gaseous Co(CO)(NO)(SMe2), name: carbonyl(dimethyl sulfide)(nitrosyl)cobalt / PBE0-D3(BJ)//ωB97X-D3(BJ) (remark: not checked against measurements; not a one-electron transition, so may not be a spectrum's first strong band) / vertical detachment energy of the anion: 0.89 eV
gaseous Fe(CO)3(SMe2), name: tricarbonyl(dimethyl sulfide)iron / r2SCAN-D4//ωB97X-D3(BJ) (remark: not checked against measurements) / vertical detachment energy of the anion: 2.02 eV
gaseous CoHF2, name: difluorohydridocobalt / r2SCAN-D4//ωB97X-D3(BJ) (remark: not checked against measurements; not a one-electron transition, so may not be a spectrum's first strong band) / vertical detachment energy of the anion: 3.40 eV
gaseous RhH2F, name: fluorodihydridorhodium / B2GP-PLYP-D3(BJ)//ωB97X-D3(BJ) (remark: not checked against measurements) / vertical detachment energy of the anion: 2.91 eV
gaseous IrS2, name: iridium disulfide / ωB97M-V//ωB97X-D3(BJ) (remark: not checked against measurements) / vertical detachment energy of the anion: 3.27 eV
gaseous HfEt(NMe2), name: (dimethylamido)(ethyl)hafnium / B2GP-PLYP-D3(BJ)//ωB97X-D3(BJ) (remark: not checked against measurements; more diffuse functions might bind the anion more) / vertical detachment energy of the anion: 0.17 eV
gaseous Ru(C6H6)2, name: bis(benzene)ruthenium / B2GP-PLYP-D3(BJ)//ωB97X-D3(BJ) (remark: not checked against measurements; spin-contaminated; the ion is at best metastable) / anion vertical detachment energy (after anion rearrangement): 1.14 eV
gaseous Y(MeCp), name: (methylcyclopentadienyl)yttrium / ωB97M-V//ωB97X-D3(BJ) (remark: not checked against measurements) / vertical detachment energy of the anion: 0.28 eV